Calculated properties

When YBC (Cmcm) is calculated with r2SCAN, the magnetic moment is 0.00 μB/atom. When Ga5Al6 (I4/mmm) is calculated with r2SCAN, the magnetic moment is 0.00 μB/atom. When Er2CBi (P63/mmc) is calculated with r2SCAN (remark: 4f moments left out), the magnetic moment is 0.00 μB/atom. When CsTa(PO4)2 (P21/m) is calculated with r2SCAN, the magnetic moment is 0.00 μB/atom. We ran r2SCAN+rVV10 on Ca2Pt (Fm-3m) and found that its magnetic moment is 0.00 μB/atom. When NaSb (Cmcm, #63) is calculated with r2SCAN+rVV10, the magnetic moment is 0.00 μB/atom. We ran r2SCAN+D4 on F₆Hg₂Sb (C2/m, #12) and found that its magnetic moment is 0.00 μB/atom. When Br₄CeFLi (I-4, #82) is calculated with r2SCAN+rVV10, the magnetic moment is 0.00 μB/atom.